{"formula": "gallium phosphate(100) surface", "sg": "I4̄", "case": "7.4 Å thin film", "xc": "DFT-PBE", "ionization potential (IP) [eV]": 8.49}
{"formula": "In₄AlSb₅(010) surface", "sg": "Cm", "case": "4.6 Å thin film", "xc": "vdW-DF-C09", "ionization potential (IP) [eV]": 4.83}
{"formula": "rhombohedral aluminum carbide(112̄0) surface", "case": "8.3 Å thin film", "xc": "HSE06+D3(BJ)", "ionization potential (IP) [eV]": 5.22}
{"formula": "SrCdGeTe₄", "case": "(100) surface slab, thickness ≈ 13 Å, indices referred to the ordered cell", "xc": "DFT-PBEsol", "ionization potential (IP) [eV]": 5.43}
{"formula": "CsSc₃Au₂Te₆(110) surface", "sg": "C2/m", "case": "4.0 Å thin film", "xc": "DFT (LDA)", "ionization potential (IP) [eV]": 5.15}
{"formula": "PtSnS", "sg": "P213", "case": "(001) surface, 12.2 Å film", "xc": "DFT-PBE", "ionization potential (IP) [eV]": 4.60}
{"formula": "YAlO3", "sg": "R-3c", "case": "(11-20) surface, 5.3 Å film", "xc": "DFT-PBEsol", "ionization potential (IP) [eV]": 6.32}
{"formula": "ScAlN₂(112̄0) surface", "sg": "R3̄m", "case": "9.1 Å thin film", "xc": "optB88-vdW", "ionization potential (IP) [eV]": 4.08}
{"formula": "Bi2Se3", "sg": "Pnma", "case": "(100) surface, 11.7 Å film", "xc": "DFT (LDA)", "ionization potential (IP) [eV]": 5.48}
{"formula": "RbGdS₂(112̄0) surface", "sg": "R3̄m", "case": "8.1 Å thin film", "xc": "DFT-PBEsol", "ionization potential (IP) [eV]": 4.38}
{"formula": "HfZrS₄", "sg": "P2/m", "case": "isolated sheet, 3-layer slab", "xc": "PBE+D3(BJ)", "ionization potential (IP) [eV]": 6.33}
{"formula": "NbS₂Cl₂", "sg": "C2/m", "case": "isolated sheet, 2-layer slab", "xc": "DFT (LDA)", "ionization potential (IP) [eV]": 5.73}
{"formula": "In₄TeSeS₂", "sg": "Cm", "case": "isolated sheet, thickness 1 layer", "xc": "r2SCAN+rVV10", "remark": "doubtful", "ionization potential (IP) [eV]": 6.10}
{"formula": "hexagonal tungsten(VI) oxide(112̄0) surface", "sg": "P6/mmm", "case": "12.3 Å thin film", "xc": "DFT-PBE", "ionization potential (IP) [eV]": 6.47}
{"formula": "cubic Ag2O", "sg": "Pn-3m", "case": "(111) surface, 8.1 Å film", "xc": "DFT (LDA)", "ionization potential (IP) [eV]": 5.53}
{"formula": "Sb₂Se₂Te", "sg": "R3̄m", "case": "isolated sheet, 2-layer slab", "xc": "PBE+D3(BJ)", "ionization potential (IP) [eV]": 5.09}